DFT results

PBE gives HfWGa₆ (C2/m) a mean distance from the Hf site to its 12 nearest neighbours of 2.881 Å.